monoclinic Mn$_{2}$Mg$_{2}$S$_{3}$Se in Cm, monoclinic, +2% uniaxial strain along [001] | MS2 | maximum site-projected spin moment 4.349 μB
RuF₂Cl₂ in Cmmm, on the lattice of RuF2Br2 | MS-PBEl | maximum site-projected spin moment 1.543 μB